Calculated properties

With GFN1-xTB (tight binding), we obtain for a neutral Li interstitial in CGeSi14 (P-4m2) (32-atom cell) a calculated highest occupied to lowest unoccupied eigenvalue gap of 0.000 eV.

Calculations on monoclinic ordered Ge$_{0.75}$Si$_{0.25}$ (C2/m) ((100) biaxial strain ε = +0.8% (a {111} plane of the underlying cubic structure)) with LDA yield a calculated highest occupied to lowest unoccupied eigenvalue gap of 0.169 eV.

Calculations on V$_{\mathrm{Si}}$[0] (site 3 of 5) in tetragonal SnCSi$_{14}$ (P$\bar{4}$2m) (32-atom host supercell) with GFN1-xTB (tight binding) yield a calculated highest occupied to lowest unoccupied eigenvalue gap of 0.000 eV.

Calculations on Si$_{\mathrm{i}}$[0] in triclinic SnGe$_{4}$Si$_{7}$ (P1) (24-atom host supercell) with GFN1-xTB (tight binding) yield a calculated highest occupied to lowest unoccupied eigenvalue gap of 0.000 eV.

Calculations on V$_{\mathrm{Rh}}$[0] in B20 RhSi (32-atom host supercell) with optB88-vdW yield a calculated highest occupied to lowest unoccupied eigenvalue gap of 0.000 eV.

With HSE03, we obtain for KHgAs (P63/mmc) a calculated highest occupied to lowest unoccupied eigenvalue gap of 0.000 eV.

Calculations on Ag$_{\mathrm{Au}}$ (2-fold site) in monoclinic Au$_{2}$P$_{3}$ (C2/m) (1 in every 12 substituted) with HSE06 yield a calculated highest occupied to lowest unoccupied eigenvalue gap of 0.189 eV.

With PBEsol, we obtain for trigonal InGa$_{5}$As$_{2}$Sb$_{4}$ (P3m1) a calculated highest occupied to lowest unoccupied eigenvalue gap of 0.000 eV.

With LAK, we obtain for As$_{\mathrm{S}}$ (site 1 of 4) in monoclinic Hf$_{2}$SnPtS$_{8}$ (P2/m) (doped with 12.5% arsenic) a calculated highest occupied to lowest unoccupied eigenvalue gap of 0.000 eV.

Calculations on Ti2SO (Imm2) with LDA yield a calculated highest occupied to lowest unoccupied eigenvalue gap of 0.000 eV.

Calculations on trigonal Cs$_{2}$MnNiI$_{6}$ (P$\bar{3}$m1) with B3LYP yield a calculated highest occupied to lowest unoccupied eigenvalue gap of 2.582 eV and a largest atomic spin magnetic moment of 4.459 μ_B.

With HSE06@PBE, we obtain for a neutral S-on-Se antisite in Ge2SSe (Cm) (36-atom cell) (remark: doubtful: the step to a band edge, which was taken from another method's bands, may not hold here) a calculated highest occupied to lowest unoccupied eigenvalue gap of 0.161 eV.